## PdSe2, (11-20) film, about 8 Å thick
DFT-r2SCAN results
computed band-gap energy: 0.00 eV